First-principles data

formula & space group & system & functional & remark & result \\
\hline
Mo(110) (clean surface) & - & reaction Mo-[C3H7Si]* + MoCl5 → Mo-MoCl4* + [C3H7Si]Cl at a full inhibitor layer of trichloro(propyl)silane (bound by Si(nPr)Cl3 → SiC3H7* + 3 Cl*; 2.0 per nm²), 1.54 nm² supercell, gas pressure 10 Pa & transition-state theory on rev-vdW-DF2//r2SCAN+rVV10 & not checked against measurements; its electronic state is in doubt; other bonds change too; with estimated vibrations & Arrhenius desorption energy E_des of the gaseous product, T = 400 °C 1.68 eV; 400 °C desorption rate constant of the gaseous product, as log10(k/s⁻¹) 6.3 \\
amorphous form of InGaZnO4 & - & Ga atom (bonded to 4 O; 3.73 Å from the defect) at an O vacancy (charge 0; the missing O was bonded to 3 In and 1 Zn; nearest metals In at 1.7 Å, Zn at 1.7 Å, In at 2.3 Å, In at 2.6 Å and Ga at 3.6 Å) & HSE06 on r2SCAN geometries & such values missed their lab check; a learned potential made the glass & C_Q (e²qQ/h) of ⁷¹Ga 11.5 MHz \\
YRhGa & Pnma & r2SCAN-optimized geometry with lattice parameters b < a < c & HSE06 & - & ballistic conductance per unit area across the (001) plane 0.224 ×10¹⁵ S/m²; ballistic conductance per unit area across the (100) plane 0.455 ×10¹⁵ S/m²; ballistic conductance per unit area across the (010) plane 0.628 ×10¹⁵ S/m²; ballistic conductance per unit area across the (110) plane 0.624 ×10¹⁵ S/m²; ballistic conductance per unit area across the (101) plane 0.376 ×10¹⁵ S/m²; ballistic conductance per unit area across the (011) plane 0.561 ×10¹⁵ S/m² \\
gaseous InMe2(NHtBu)⁻ & - & doublet, anion of: (tert-butylamido)dimethylindium & ωB97X-D3(BJ) & - & In–C distance (center to ligand) 2.221 Å; distance between In and N 2.148 Å; angle C-In-C 111 deg; θ_min(C–In–N) 101 deg; ∠(C–In–N)_max 108 deg \\
bare (001) face of TiSi2 in the C54 structure (Strukturbericht notation) & - & trimethoxy(propyl)silane adsorbed, surface cell area 1.57 nm² & rev-vdW-DF2//r2SCAN+rVV10 & not checked against measurements; a lower, reacted state exists; includes a rearrangement of the surface; the slab has a lower form & molecular adsorption energy (negative if bound) -1.99 eV \\
silanol-terminated SiO2(101) in the α-cristobalite structure, α_OH = 4.9 OH/nm² (single silanols only) & - & reaction O-Ru(EtCp)* + H2 → O-RuH* + EtCpH (co-reactant's ligand exchange; following O-H* + Ru(EtCp)(dmpd) → O-Ru(EtCp)* + Hdmpd; the grafted Ru is bonded to one O and one OH of the surface; dmpd = 2,4-dimethylpentadienyl), 1.63 nm² supercell & rev-vdW-DF2//r2SCAN+rVV10 & r2SCAN+rVV10 missed its lab check on barriers; a higher saddle may lie on the way; a lower path may exist; a spin crossing wasn't calculated; the products lie above the transition state; the reference surface relaxed to a lower form; the saddle covers only part of the step & barrier height referenced to the adsorbed state 0.29 eV; transition state energy with respect to the isolated reactants -0.09 eV; overall energy barrier including desorption (largest rise from any state to a later one) 3.69 eV \\
aqueous equilibrium [Zn(H2O)6]²⁺ + C2H4O7P2⁴⁻ ⇌ [Zn(C2H4O7P2)(H2O)3]²⁻ + 3 H2O & - & ligand, in any protonation state: 1-hydroxyethane-1,1-diphosphonate & r2SCAN-D4/SMD//B3LYP-D4 with no outer waters & the same calculation in ωB97M-V/SMD missed its lab check; the method's mean absolute error on like measurements is 8.8 log units & log K for binding at 25 °C 29.1 \\
silicon (100) surface, 2×1 dimer reconstruction, with one hydrogen atom on each dimer atom & - & reaction Si-H* + RuO4 → Si-(RuO4·H)*, surface cell area 1.18 nm² & HSE06-D3(BJ)//r2SCAN+rVV10 & r2SCAN+rVV10 missed its lab check on barriers; a lower path may exist; a lower, reacted state exists; an electron probably moves on adsorption & surface reaction barrier starting from the adsorbed state 0.12 eV \\
cyclic adsorbate cyclo[C(CH2CH3)(O)CHCHCHCH] on a Ru(0001) slab & - & - & RPBE//rev-vdW-DF2 & the same calculation in rev-vdW-DF2 missed its lab check & formation energy relative to CH4(g), H2O(g) and H2(g) 8.34 eV \\
gas-phase reaction ScCl2(NHMe) → ScCl2 + NHMe & - & - & CCSD(T)//PBE0-D3(BJ) & not checked against measurements & BDE at 298 K 406.5 kJ mol⁻¹ \\
amorphous mixed oxide of indium, gallium and zinc in the atomic proportions 2:3:1 & - & O atom (neighbours Ga at 1.79 Å (which has 4 O), Ga at 2.00 Å (5 O), In at 2.13 Å (5 O); 2.48 Å from the defect) at interstitial H (charge -1; as H on metal; nearest metals Ga at 1.8 Å, In at 2.0 Å, Ga at 2.8 Å, Ga at 3.0 Å and Ga at 3.2 Å) & r2SCAN & not checked against measurements; a learned potential made the glass; usually not the lowest form at this charge; without the cell's charged background, about 0.2 eV higher per unit of positive charge; with the core hole its sign may differ & initial-state O 1s core-level shift (CLS) from the mean O binding energy in the defect-free film -0.54 eV; ΔE_B(O 1s, initial state) with respect to the same site in the defect-free cell -0.57 eV \\
gas-phase electron-impact dissociative ionization e + SiF2Br2 → SiF2Br⁺ + Br + 2e & - & - & B2GP-PLYP-D3(BJ)//ωB97X-D3(BJ) & not checked against measurements & 0 K thermochemical limit for the reaction 12.39 eV \\
gas-phase dissociative ionization e⁻ + nBuOH → CH3CH2CH2CH2O + H⁺ + 2 e⁻ & - & parent molecule: 1-butanol & ωB97M-V//ωB97X-D3(BJ) & - & 0 K thermochemical limit for the reaction 17.78 eV \\
amorphous HfO2 with 6.7 OH per nm² & - & reaction C5H7O2* + H2 → Hacac + H* at a full inhibitor layer of acetylacetone (enol) (bound by Hacac + OH* → C5H7O2* + H2O; 3.3 per nm²), 1.19 nm² cell & HSE06-D3(BJ)//r2SCAN+rVV10 & r2SCAN+rVV10 missed its lab check on layers' densities and losses; one patch of a glass that a learned potential made & energy of the separated products relative to the separated reactants 2.35 eV \\
3-hexyne adsorbed on bare TiN(100) & - & intact molecule, surface coverage 0.86 nm^-2 & vdW-DF2 & a bond of the surface opens & shortest C(adsorbate)-Ti(surface) bond length 2.08 Å \\
gas-phase DEA reaction MoF4Cl2 + e⁻ → MoF4Cl + Cl⁻ & - & - & ωB97M-V//ωB97X-D3(BJ) & not checked against measurements & 0 K thermochemical limit for the reaction -2.05 eV \\
isolated neutral Cs–Lu diatomic system & - & energetically lowest electronic state obtained & scalar-relativistic r2SCAN & - & ε_HOMO(R = 0.4 Å) -4.74 eV; ε_HOMO(R = 0.45 Å) -4.41 eV; ε_HOMO(R = 0.5 Å) -2.00 eV; ε_HOMO(R = 0.6 Å) -2.03 eV; ε_HOMO(R = 0.7 Å) -3.82 eV; ε_HOMO(R = 0.8 Å) -3.68 eV \\
non-crystalline Ga-Zn oxide of metal composition Ga:Zn = 2:1 & - & O atom (bonded to 2 Ga and 1 Zn; 3.61 Å from the defect) at interstitial H (charge -1; as a hydroxyl; nearest metals Zn at 2.4 Å, Zn at 2.5 Å, Zn at 2.6 Å, Zn at 2.8 Å and Ga at 2.8 Å) & r2SCAN & not checked against measurements; a learned potential made the glass; metals trap two of the electrons, and in HSE06 such forms are almost never as stable as charge +1; includes a lasting rearrangement of the glass; without the cell's charged background, about 0.2 eV higher per unit of positive charge; with the core hole its sign may differ & initial-state O 1s core-level shift (CLS) from the mean O binding energy in the defect-free film -0.27 eV; ΔE_B(O 1s, initial state) with respect to the same site in the defect-free cell -0.11 eV \\
interfacial Zn at coincident Cu(111)/Ru(0001) & - & one solute per 0.72 nm² of interface, lattice-matched at 13:12 surface cells with a 16.1° twist, mismatch strain of -2.7% and -2.7% taken up by Ru & r2SCAN & not checked against measurements; an idealized interface, with no sites tried inside the Ru; the conductor would break within itself first & E_seg^FS (solute on the Ru fracture surface vs. substitutional in bulk Cu, negative if bound) 0.15 eV \\
amorphous SiC:H with a hydrogen content of 42 at.% (simulation cell Si40C44H60) & - & reaction Si-C + H2 → Si-H + H-C of one molecule with one Si-C bond, at a representative 1.89 Å Si–C bond, with the attacked Si coordinated by 4 C, and the leaving C by 2 H and 2 Si at 105°, 107° and 115° to that bond & r2SCAN on r2SCAN+rVV10 geometries & not checked against measurements; the glass is a bond-switching model & energy of the unreacted molecule adjacent to the bond vs. the isolated molecule and guest-free glass 0.06 eV \\
ZrO2 in the tetragonal P42/nmc structure with Ga replacing 12.5% of the cations, charge-balanced by vacancies on 3.12% of the O sites & - & ε_xx = ε_yy = -2% referred to the polar phase's (001) plane, this phase's own lowest-energy orientation, one SQS realization, Zr28Ga4O62 & r2SCAN & not checked against measurements; the tetragonal cell is distorted, and is tetragonal only on average & calculated energy band gap (counting any defect levels) 4.24 eV \\
adsorbate-free Pt(111) & - & one impact of a neutral 6.8 eV Xe atom, target at 0 K, bombarded at 30° to the normal, line of incidence 1.27 and 1.59 Å from two Pt atoms in the top surface plane, depth zero at the highest host atom, negative on the vacuum side & r2SCAN molecular dynamics & one trajectory, not a mean & shortest projectile–atom distance in the 1.3 fs snapshot 4.46 Å; shortest projectile–atom distance in the 24 fs snapshot 3.89 Å; shortest projectile–atom distance in the 44.4 fs snapshot 3.42 Å; shortest projectile–atom distance in the 65 fs snapshot 2.83 Å; shortest projectile–atom distance in the 86.9 fs snapshot 2.30 Å; shortest projectile–atom distance in the 103.1 fs snapshot 2.16 Å \\
fluorosilicate glass (SiOF) with 7% F (modelled as Si36F8O68) & - & reaction Si-O + HCl → Si-Cl + H-O of one molecule with one Si-O bond, at one 1.62 Å bond picked for a low transition state, with the attacked Si bonded to 4 O, and the leaving O to 2 Si at an angle of 131° to the bond & PBE0-D3(BJ) on r2SCAN+rVV10 geometries & the same calculation in r2SCAN+rVV10 missed its lab check on reaction energies; the glass is a bond-switching model & reaction energy relative to the gas-phase molecule and the pristine glass (negative = exothermic) 0.73 eV \\
Zn-doped wurtzite BeO with Zn on 41.7% of cation sites & - & zero external stress, random alloy modelled by one Be28Zn20O48 SQS & r2SCAN+rVV10 & not checked against measurements & ε_11^S (static, ⊥ c) 8.64; c-axis static dielectric constant, strain-clamped 8.99; ε_∞,⊥ 3.44; electronic contribution-only relative permittivity ε_∞,33, 3 ∥ c 3.52 \\
W & Im-3m & Sc at a substitutional site & RPBE + defect scattering theory & spin-orbit coupling would change it & dρ_0/dc (c → 0) 3.38 μΩ cm per at.% \\
NiSi2 & Fm-3m & randomly distributed substitutional Ni on Si sites, concentration 9% on the silicon sublattice, 5.8 per 100 sites overall & LDA on PBEsol geometries & - & density of states at the Fermi level 0.29 states/(eV atom) \\
amorphous mixed oxide of indium, gallium and zinc in the atomic proportions 1:3:6 & - & Ga atom (neighbours O at 1.81, 1.81 and 1.81 Å; nearest metal Ga at 2.73 Å; 1.76 Å from the defect) at an O vacancy (charge +1; the missing O was bonded to 2 Ga and 1 Zn; nearest metals Ga at 1.6 Å, Ga at 1.8 Å, Zn at 2.5 Å, Ga at 3.4 Å and Zn at 3.5 Å) & LAK on r2SCAN geometries & a learned potential made the glass; this form is never the stable one in HSE06 & s-orbital spin population in the atom's PAW sphere 0.027 electrons; l = 1 projected spin population in the atom's PAW augmentation sphere 0.073 electrons; d contribution to the atomic spin moment inside the PAW sphere 0.015 electrons \\
an As dangling bond (backed by one Al, one Ga and one In) near the interface of Al2O3 on As-terminated In0.5Ga0.5As(001) & - & 0.8 Å into the In0.5Ga0.5As from interface 2, the lower As-terminated (001) face of In0.5Ga0.5As against Al2O3 & TASK & one site in one model; a metastable level in HSE06; the defect moves or rebonds away from this site; the carrier is trapped on other atoms nearby; the same calculation in HSE06 failed its lab check on Si and SiC & ε(+1/0) − E_VBM, In0.5Ga0.5As 0.35 eV \\
the aqueous equilibrium [VO(O2)2(H2O)]⁻ ⇌ [VO(O2)2(OH)]²⁻ + H⁺ & - & ligand, in any protonation state: peroxide & PBE0-D3(BJ)/SMD//B3LYP-D4 with no outer waters and a literature proton hydration energy & the same calculation in ωB97M-V/SMD missed its lab check; the method's mean absolute error on like measurements is 4.1 log units & acid dissociation constant (pKa) at 25 °C 10.2 \\
the gas-phase dissociative electron attachment e⁻ + AlMe(PH3) → Al(PH3) + CH3⁻ & - & - & CCSD(T)//ωB97X-D3(BJ) & not checked against measurements & 0 K thermochemical limit for the reaction 2.81 eV \\
the reaction CH2CC* → CHCC* + H* on Al/Ir-terminated IrAl(110) & - & - & rev-vdW-DF2 & this method missed its lab check & barrier height from the adsorbed reactant to the transition state 1.22 eV \\
NiSi & Pnma & interstitial Si, in an open site, not as a dumbbell, lowest such form found & RPBE + dilute-defect thermodynamics & not checked against measurements & effective defect formation energy E_f,eff from the local Arrhenius slope of concentration at 300 °C, stoichiometric compound 3.28 eV; apparent defect formation energy at 300 °C, 0.2 at.% excess Ni 4.07 eV; apparent defect formation energy at 300 °C, 0.2 at.% excess Si 2.18 eV \\